crystal, symmetry, case, functional, remark, result
Sc2AsTe, R-3m, "Se substituting for Te, 1 in 7", DFT (r2SCAN), -, density of states within about 0.4 eV of the Fermi energy 0.448 states/eV per atom
Si3CGe2, "Cm, No. 8", -, LAK, -, density of states within about 0.4 eV of the Fermi energy 0.017 states/eV per atom
TiIrGe (titanium iridium germanide), "P-6m2, No. 187", "Sb_Ge, substitution level 1/12", DFT (PBEsol), -, density of states within about 0.4 eV of the Fermi energy 0.626 states/eV per atom
MgLaPdSi2 (magnesium lanthanum palladium silicide), "I-4m2, No. 119", -, AM05, -, density of states within about 0.4 eV of the Fermi energy 0.269 states/eV per atom
intermetallic HfZrGa2, "Cc, No. 9", "Si_Ga (next to 2 Ga, 3 Hf and 4 Zr), substitution level 1/16", hybrid DFT (HSE06), -, density of states within about 0.4 eV of the Fermi energy 0.409 states/eV per atom
Ca2NiAgC (calcium nickel silver carbide), "P4/mmm, No. 123", "V_Ag (q = 0), 30 atoms per supercell", hybrid DFT (HSE06), -, density of states within about 0.4 eV of the Fermi energy 0.307 states/eV per atom
delta-Al3Pd2, "P-3m1, No. 164", "Ag_Pd, substitution level 1/18", vdW-DF-cx, -, density of states within about 0.4 eV of the Fermi energy 0.238 states/eV per atom
SnSi5C2Ge4, P1, "neutral C vacancy (next to 3 Si and 1 Sn), 24-atom cell", DFT (PBEsol), doubtful: it relaxed to a cell whose proportions differ from the given one's by over 8%, density of states within about 0.4 eV of the Fermi energy 0.286 states/eV per atom
Sc5Si2Sb, "Fmmm, No. 69", "Si_Sb (q = 0), 32 atoms per supercell", r2SCAN+SOC, -, density of states within about 0.4 eV of the Fermi energy 1.099 states/eV per atom
Ag2GeSbS4, "Pmn2_1, No. 31", "Bi_Sb, substitution level 1/4", BEEF-vdW, -, density of states within about 0.4 eV of the Fermi energy 0.134 states/eV per atom
intermetallic HfRuNiZn, "Pmmm, No. 47", -, DFT (r2SCAN), -, density of states within about 0.4 eV of the Fermi energy 0.249 states/eV per atom
intermetallic Ag4Cu, "I4/mmm, No. 139", "Ag_Cu (q = 0), 25 atoms per supercell", rev-vdW-DF2, -, density of states within about 0.4 eV of the Fermi energy 0.259 states/eV per atom
Sr2Pd4InAs3 (strontium palladium indium arsenide), "C222, No. 21", "Pt_Pd (site 1 of 3), substitution level 1/12", DFT (PBEsol), -, density of states within about 0.4 eV of the Fermi energy 0.528 states/eV per atom
intermetallic Hf3Pt2Ag3, "P-62m, No. 189", -, r2SCAN-L, -, density of states within about 0.4 eV of the Fermi energy 0.540 states/eV per atom
TmFe4Si2, P42/mnm, -, DFT (PBEsol), -, density of states within about 0.4 eV of the Fermi energy 1.693 states/eV per atom; near-EF spin polarization -53.70 %; maximum local spin moment 1.453 μB
purple plague (Al2Au), "Fm-3m, No. 225", "Na_Al, 6.25% Na-doped", hybrid DFT (HSE06), -, density of states within about 0.4 eV of the Fermi energy 0.287 states/eV per atom